Calculated properties

Formula & Case & Method & Remark & Result \\
\hline
clean TiN(100) surface & reaction Mo(NtBu)2(NMe2)2 → Mo(NtBu)2(NMe2)* + NMe2* (Mo(NtBu)2(NMe2)2 = bis(tert-butylimido)bis(dimethylamido)molybdenum) at a full inhibitor layer of pyridine (bound by pyridine → C5H4N* + ½ H2; 4.5 per nm²), simulation cell cross-section 1.78 nm² & optB88-vdW//r2SCAN+rVV10 & not checked against measurements; a structure isn't fully relaxed; from a constrained structure, not a true saddle & transition-state energy (relative to the separated reactants) 3.23 eV; activation barrier (from the adsorbed state) 4.19 eV; shift of the transition-state energy by the inhibitor (inhibited less uninhibited surface, each at its best site) 5.85 eV \\
clean Cu(111) & reaction Ru(EtCp)2 → Ru(EtCp)* + EtCp* (Ru(EtCp)2 = bis(ethylcyclopentadienyl)ruthenium) at a full inhibitor layer of acetic acid (bound by AcOH → C2H3O2* + ½ H2; 6.7 per nm²), less one molecule per cell,, simulation cell cross-section 1.48 nm² & optB88-vdW//r2SCAN+rVV10 & not checked against measurements; an unconfirmed saddle; the inhibitors move aside, over an unknown barrier & transition-state energy (relative to the separated reactants) 2.71 eV; activation barrier (from the adsorbed state) 3.59 eV; shift of the transition-state energy by the inhibitor (inhibited less uninhibited surface, each at its best site) 2.94 eV \\
normal-density amorphous SiO$_2$ generated by bond switching & reaction Si-O + H2O → Si-OH + H-O of one molecule with one Si-O bond, lowest obtained in a survey of bonds of the same type & r2SCAN on r2SCAN+rVV10 geometries & barely checked against measurements; the glass is a bond-switching model; probably about 0.2 eV too low, to judge by coupled cluster on molecules; the attacked bond doesn't fully break & transition-state energy (relative to the free gas and the empty glass) 0.48 eV \\
a-Si$_3$N$_4$ with 4.3 NH$_2$/nm² and 4.3 NH/nm² & reaction [C5H7O2]* + Ru(EtCp)(NC4H4) → EtCp* + [C5H7O2]Ru(NC4H4) (Ru(EtCp)(NC4H4) = (ethylcyclopentadienyl)(pyrrolyl)ruthenium) at a full inhibitor layer of acetylacetone (enol) (bound by Hacac + NH2* → C5H7O2* + NH3; 3.4 per nm²), less one molecule per cell,, simulation cell cross-section 1.16 nm² & optB88-vdW//r2SCAN+rVV10 & not checked against measurements; from a constrained structure, not a true saddle; its edge-sharing tetrahedra may be unusually reactive; one patch of a glass that a learned potential made; the slab has a lower form & transition-state energy (relative to the separated reactants) 5.14 eV; activation barrier (from the adsorbed state) 6.22 eV \\
hydroxylated monoclinic ZrO$_2$($\bar{1}$11) with 4.5 bridging OH nm⁻² & reaction [C6H6N]* + Ru(tmm)(CO)3 → [C6H6N]Ru(tmm)(CO)2* + CO (Ru(tmm)(CO)3 = tricarbonyl(trimethylenemethane)ruthenium) at a full inhibitor layer of aniline (bound by aniline + OH* → C6H6N* + H2O; 2.3 per nm²), less one molecule per cell,, simulation cell cross-section 1.33 nm² & optB88-vdW//r2SCAN+rVV10 & not checked against measurements; an unconfirmed saddle & transition-state energy (relative to the separated reactants) 0.85 eV; activation barrier (from the adsorbed state) 1.95 eV \\
clean W(110) & reaction Hf(OiPr)4 → Hf(OiPr)3* + OiPr* (Hf(OiPr)4 = tetraisopropoxohafnium) at a full inhibitor layer of (dimethylamino)trimethylsilane (bound by SiMe3(NMe2) → SiC5H14N* + ½ H2; 2.0 per nm²), simulation cell cross-section 1.48 nm² & optB88-vdW//r2SCAN+rVV10 & not checked against measurements; the inhibitors move aside, over an unknown barrier & transition-state energy (relative to the separated reactants) 1.95 eV; activation barrier (from the adsorbed state) 3.05 eV; shift of the transition-state energy by the inhibitor (inhibited less uninhibited surface, each at its best site) 5.01 eV \\
porous OSG low-k dielectric (SiCOH) with Si:CH3 = 3:2 (represented by Si$_{27}$C$_{18}$O$_{45}$H$_{54}$) & reaction Si-CH3 + H2O → Si-OH + CH4 of one molecule with one Si-CH3 bond, one representative site, d(Si–C) = 1.84 Å, attacked Si bound to 3 O + 1 C, leaving C to 3 H + 1 Si, ∠Si–C–X = 110°, 111°, 111° & rev-vdW-DF2 on r2SCAN+rVV10 geometries & barely checked against measurements; the glass is a bond-switching model; probably about 0.2 eV too low, to judge by coupled cluster on molecules & transition-state energy (relative to the free gas and the empty glass) 1.80 eV; activation barrier (from the molecule's lowest state beside the bond) 2.24 eV \\
Si$_{44}$N$_{62}$H$_{26}$ supercell representing amorphous SiN:H with 20 at% H & reaction Si-N + H2S → Si-SH + H-N of one molecule with one Si-N bond, at one 1.79 Å bond picked for a low transition state, with the attacked Si bonded to 1 H and 3 N, and the leaving N to 1 H and 2 Si at angles of 119° and 126° to the bond & r2SCAN+rVV10 & barely checked against measurements; the glass is a bond-switching model; probably about 0.2 eV too low, to judge by coupled cluster on molecules; includes a lasting rearrangement of the glass & transition-state energy (relative to the free gas and the empty glass) 0.44 eV \\
amorphous HfO2 with 6.7 OH per nm² & reaction [C6H6N]* + Ru(EtCp)2 → EtCp* + [C6H6N]Ru(EtCp) (Ru(EtCp)2 = bis(ethylcyclopentadienyl)ruthenium) at a full inhibitor layer of aniline (bound by aniline + OH* → C6H6N* + H2O; 4.2 per nm²), 1.19 nm² cell & optB88-vdW//r2SCAN+rVV10 & not checked against measurements; from a constrained structure, not a true saddle; one patch of a glass that a learned potential made & transition-state energy (relative to the separated reactants) 4.70 eV; activation barrier (from the adsorbed state) 5.70 eV \\
amorphous SiBCN network in which 8% of the atoms are hydrogen (simulation cell Si$_{28}$B$_{24}$N$_{54}$C$_8$H$_{10}$) & reaction Si-N + HF → Si-F + H-N of one molecule with one Si-N bond, lowest obtained in a survey of bonds of the same type & rev-vdW-DF2 on r2SCAN+rVV10 geometries & barely checked against measurements; the glass is a bond-switching model; this glass's gap and easiest reactions may be those of defects; probably about 0.2 eV too low, to judge by coupled cluster on molecules; the molecule may have easier ways to react; the attacked bond doesn't fully break & transition-state energy (relative to the free gas and the empty glass) -0.68 eV \\
clean Mo(110) & reaction C5H14NSi* + H2O → SiMe3(NMe2) + OH* at a full inhibitor layer of (dimethylamino)trimethylsilane (bound by SiMe3(NMe2) → SiC5H14N* + ½ H2; 2.0 per nm²), simulation cell cross-section 1.54 nm² & rev-vdW-DF2//r2SCAN+rVV10 & r2SCAN+rVV10 missed its lab check on layers' densities and losses & transition-state energy (relative to the separated reactants) 0.24 eV; reaction energy (from the separated reactants to the adsorbed products) -0.65 eV; reaction energy (from the separated reactants to the separated products) 0.39 eV; reaction energy (from the separated reactants to the separated products, with the surface annealed) -0.11 eV; desorption energy of the gaseous product 1.04 eV \\
a-SiCN:H with 21 at.% H (modeled as Si$_{46}$N$_{32}$C$_{26}$H$_{28}$) & reaction Si-C + HF → Si-F + H-C of one molecule with one Si-C bond, averaged over 3 representative bonds & rev-vdW-DF2 on r2SCAN+rVV10 geometries & barely checked against measurements; the glass is a bond-switching model; this glass's gap and easiest reactions may be those of defects; probably about 0.2 eV too low, to judge by coupled cluster on molecules; many such bonds gave no path & transition-state energy (relative to the free gas and the empty glass) 1.05 eV; activation barrier (from the molecule's lowest state beside the bond) 1.13 eV \\
clean Ru(0001) & reaction [C6H5N]H* + Ta(NtBu)(NMe2)3 → [C6H5N]Ta(NtBu)(NMe2)2* + HNMe2 (Ta(NtBu)(NMe2)3 = (tert-butylimido)tris(dimethylamido)tantalum) at a full inhibitor layer of aniline (bound by aniline → C6H6N* + ½ H2; 1.9 per nm²), simulation cell cross-section 1.57 nm² & r2SCAN+rVV10 & not checked against measurements & transition-state energy (relative to the separated reactants) -0.39 eV; activation barrier (from the adsorbed state) 0.76 eV; reaction energy (from the separated reactants to the adsorbed products) -1.17 eV; reaction energy (from the separated reactants to the separated products) -0.93 eV \\
a-SiCN:H with 39 at.% H (modeled as Si$_{36}$N$_{22}$C$_{28}$H$_{54}$) & reaction Si-H + CH3OH → Si-OCH3 + H2 of one molecule with one Si-H bond, one site selected for low TS energy, d(Si–H) = 1.49 Å, attacked Si with 1 H, 2 N and 1 C neighbors, leaving H with 1 Si & r2SCAN+rVV10 & barely checked against measurements; the glass is a bond-switching model; other bonds change too; probably about 0.2 eV too low, to judge by coupled cluster on molecules & transition-state energy (relative to the free gas and the empty glass) 1.04 eV; activation barrier (from the molecule's lowest state beside the bond) 1.63 eV \\
amorphous Al$_2$O$_3$ with 7.2×10¹⁴ OH/cm² & reaction [C2H2N3]H* + MoCl5 → [C2H2N3]MoCl4* + HCl at a full inhibitor layer of 1,2,4-triazole (bound by triazole + OH* → C2H2N3* + H2O; 2.7 per nm²), less one molecule per cell,, simulation cell cross-section 1.11 nm² & HSE06-D3(BJ)//r2SCAN+rVV10 & not checked against measurements; an unconfirmed saddle; one patch of a glass that a learned potential made; the slab has a lower form & transition-state energy (relative to the separated reactants) 1.41 eV; activation barrier (from the adsorbed state) 3.30 eV \\
clean Co(0001) & reaction [C6H5N]H* + Hf(NMe2)4 → [C6H5N]Hf(NMe2)3* + HNMe2 (Hf(NMe2)4 = tetrakis(dimethylamido)hafnium) at a full inhibitor layer of aniline (bound by aniline → C6H6N* + ½ H2; 2.0 per nm²), less one molecule per cell,, simulation cell cross-section 1.47 nm² & optB88-vdW//r2SCAN+rVV10 & not checked against measurements & transition-state energy (relative to the separated reactants) -0.77 eV; activation barrier (from the adsorbed state) 0.58 eV; reaction energy (from the separated reactants to the adsorbed products) -1.70 eV; reaction energy (from the separated reactants to the separated products) -1.08 eV \\
amorphous Al$_2$SiO$_5$ network & reaction Si-O + HF → Si-F + H-O of one molecule with one Si-O bond, one site chosen for a low-lying TS, bond length 1.57 Å, attacked Si neighbors: 4 O, leaving O neighbors: 1 Si + 1 Al, Si–O–Al angle: 121° & rev-vdW-DF2 on r2SCAN+rVV10 geometries & barely checked against measurements; a learned potential made the glass; other bonds change too; probably about 0.2 eV too low, to judge by coupled cluster on molecules; the search is unsure in glasses with a metal; the attacked bond doesn't fully break & transition-state energy (relative to the free gas and the empty glass) -0.09 eV; activation barrier (from the molecule's lowest state beside the bond) 0.08 eV \\
Si(100)-(2×1) with H-Si-Si-H surface dimers (one H per dimer atom) & reaction [C4H10O3P]* + Ru(tmm)(CO)3 → [C4H10O3P]Ru(tmm)(CO)2* + CO (Ru(tmm)(CO)3 = tricarbonyl(trimethylenemethane)ruthenium) at a full inhibitor layer of butylphosphonic acid (bound by BuPO3H2 + H* → PC4H10O3* + H2; 5.1 per nm²), less one molecule per cell,, simulation cell cross-section 1.18 nm² & optB88-vdW//r2SCAN+rVV10 & not checked against measurements; from a constrained structure, not a true saddle & transition-state energy (relative to the separated reactants) 1.48 eV; activation barrier (from the adsorbed state) 2.27 eV \\
otherwise H-covered 4H-SiC(000-1) with bilayer steps & reaction NH3(g) → NH2* + H* (dissociative adsorption) at two neighbouring atoms of a step's edge (bare Si and bare Si), 2.62 nm² cell & rev-vdW-DF2//r2SCAN+rVV10 & r2SCAN+rVV10 missed its lab check on barriers; a spin crossing wasn't calculated; a structure isn't fully relaxed; its electronic state is in doubt & transition-state energy (relative to the separated reactants) -1.25 eV \\
amorphous Si$_{40}$C$_{44}$H$_{60}$ (SiC:H, [H] = 42 at.%) & reaction Si-CH3 + NH3 → Si-NH2 + CH4 of one molecule with one Si-CH3 bond, attack at Si in 4-fold C coordination, breaking a typical 1.88 Å bond to C, which has 3 H and 1 Si nearest neighbors and bond angles of 106°, 108° and 120° with that bond & r2SCAN on r2SCAN+rVV10 geometries & barely checked against measurements; the glass is a bond-switching model; probably about 0.2 eV too low, to judge by coupled cluster on molecules & transition-state energy (relative to the free gas and the empty glass) 2.80 eV; activation barrier (from the molecule's lowest state beside the bond) 2.57 eV \\
native oxide of tungsten, modeled as amorphous WO$_3$ with 4.1 OH per nm² & reaction [C2H3O2]* + Ru(tmm)(CO)3 → [C2H3O2]Ru(tmm)(CO)2* + CO (Ru(tmm)(CO)3 = tricarbonyl(trimethylenemethane)ruthenium) at a full inhibitor layer of acetic acid (bound by AcOH + OH* → C2H3O2* + H2O; 3.4 per nm²), less one molecule per cell,, simulation cell cross-section 1.46 nm² & optB88-vdW//r2SCAN+rVV10 & not checked against measurements; an unconfirmed saddle; one patch of a glass that a learned potential made & transition-state energy (relative to the separated reactants) 1.07 eV; activation barrier (from the adsorbed state) 2.02 eV \\